Simulation summary

- Ca2C3 (space group Pnnm): hybrid DFT (HSE06) computed least direct gap 2.75 eV